DFT results

r2SCAN run on NiCo2Zr6 in Immm finished: volume = 18.9 Å³ per atom
r²SCAN+rVV10 run on VCu2NaSe4 in P-42m finished: volume = 26.7 Å³ per atom
r²SCAN+rVV10 run on CuNaCs4O2Se in P4/mmm finished: volume = 32.1 Å³ per atom
r2SCAN run on SrIr2As2 in I4/mmm finished: volume = 19.4 Å³ per atom
r2SCAN run on Ni2CaP2 in P4/nmm finished: volume = 14.3 Å³ per atom
r2SCAN run on SnInY2 in Amm2 finished: volume = 27.9 Å³ per atom
r²SCAN+rVV10 run on Sn4PdS3 in Pm finished: volume = 22.8 Å³ per atom
r2SCAN run on Rb2CaSnO4 in I-4 finished: volume = 20.4 Å³ per atom
r2SCAN run on Y3ScIr8 in R3m finished: volume = 17.6 Å³ per atom
r2SCAN run on InNi6Si in P4/mmm finished: volume = 11.5 Å³ per atom
r2SCAN run on In9Ir2 in P21/c finished: volume = 21.9 Å³ per atom
r2SCAN run on Pd3CuAu in C2/c finished: volume = 14.8 Å³ per atom
r²SCAN+U run on Li3Cr2O5 in P-1 finished: volume = 8.5 Å³ per atom
r²SCAN+U run on CeRbCs2Cl6 in Fm-3m finished: volume = 39.8 Å³ per atom
r2SCAN run on InCuLa2S5 in Cmc21 finished: volume = 21.5 Å³ per atom
r2SCAN run on Sr2AuSn3 in Fmmm finished: volume = 30.7 Å³ per atom
r2SCAN run on ZrFe6P4 in P-6m2 finished: volume = 11.9 Å³ per atom
r2SCAN run on K2ZrI6O18 in R-3 finished: volume = 16.1 Å³ per atom
r2SCAN run on Os3TiK2O12 in C2 finished: volume = 14.4 Å³ per atom
r2SCAN run on Au3SrBa4 in Cc finished: volume = 44.7 Å³ per atom
r2SCAN run on PtV2Ti in P42/mmc finished: volume = 14.4 Å³ per atom
r²SCAN+rVV10 run on K2TeI2Cl4 in I4/m finished: volume = 32.9 Å³ per atom
r2SCAN run on Ir3Ni2Y in P6/mmm finished: volume = 15.6 Å³ per atom
r²SCAN+rVV10 run on Y5Te7 in C2/m finished: volume = 31.9 Å³ per atom
r²SCAN+rVV10 run on K2GeSe2S in C2/m finished: volume = 29.9 Å³ per atom
r²SCAN+rVV10 run on SnK2I2Br2 in C2/m finished: volume = 39.3 Å³ per atom
r²SCAN+rVV10 run on SnCa2Te4 in Pnma finished: volume = 37.2 Å³ per atom
r2SCAN run on Sr6Mg3Zn in P21/m finished: volume = 38.9 Å³ per atom
r2SCAN run on Fe3Ta5 in P63/mcm finished: volume = 15.4 Å³ per atom
r²SCAN+U run on LiNbO3-type ScFeO3 finished: volume = 10.9 Å³ per atom
r2SCAN run on Ni2Co5Fe in I4/mmm finished: volume = 10.8 Å³ per atom
r2SCAN run on IrNi5Fe2 in Pbam finished: volume = 11.4 Å³ per atom